First-principles data

Task: estimate the PET-OMAD-S (machine-learned potential) result for ScZnAlO4 (R3m).
Answer: G_VRH 66.70 GPa, Young's modulus (Voigt–Reuss–Hill average) 178.1 GPa, C11 274.7 GPa, C12 137.7 GPa, C13 125.5 GPa and C33 294.4 GPa

Task: estimate the HSE12s result for TaIr2Ni (P4/mmm).
Answer: lowest zone-centre optic mode frequency (negative when imaginary) 123.5 cm-1

Task: estimate the r2SCAN+D3(BJ) result for Sc2ZnHfO6 (R3).
Answer: static dielectric constant 19.1

Q: What does HSE06 give for B1 quicklime (-1.6% [110] uniaxial strain)?
A: The calculated E_g (direct) is 5.684 eV.
Measurements on unstrained CaO (NaCl type, Fm-3m) find a smallest direct gap of 6.88 eV (single crystal, 2 K, direct gap at X point).

Task: estimate the r2SCAN+rVV10 result for Rh7In (Fm-3m).
Answer: DOS within ~0.2 eV of E_F 0.994 states/eV per atom

Task: estimate the MACE-MPA-0+D3(BJ) (machine-learned potential) result for chalcopyrite cadmium germanium arsenide (+1.5% [110] uniaxial strain).
Answer: lowest zone-centre optic mode frequency (negative when imaginary) 32.09 cm-1

Q: What does rVV10 give for AlSiTe3 (C2/m) (+1% biaxial strain in the (001) plane)?
A: The calculated E_g (direct) is 1.049 eV.

Task: estimate the BEEF-vdW result for L10 CoPt (P4/mmm) (under uniaxial strain of +2.4% in the [110] direction, other dimensions fixed).
Answer: calculated band-gap energy 0.00 eV
Measurements on unstrained CoPt (phase not stated) find a band gap of 0 eV (metallic, no gap).

Task: estimate the LDA result for ZrRh3B (Pm-3m).
Answer: formation energy from the elements -0.75 eV/atom

Q: What does GW (G0W0@PBEsol) give for Rb3BAs2 (C2/c) (at 3 gigapascals)?
A: The calculated E_g (direct) is 2.953 eV.

Q: What does r2SCAN+rVV10 give for AgCuAl2O4 (P-6m2) (ε_biax = -3.6% in the (0001) plane, all other strains zero)?
A: The E(ε) − E(0) is 38.16 meV atom⁻¹ and the mean in-plane stress (negative in compression) is -17.84 GPa.

Task: estimate the PET-OMat-S (machine-learned potential) result for Ru2GeSn (P4/mmm).
Answer: G_VRH 50.91 GPa, Young's modulus (Voigt–Reuss–Hill average) 139.7 GPa, C11 318.2 GPa, C12 103.1 GPa, C13 129.2 GPa and C33 282.9 GPa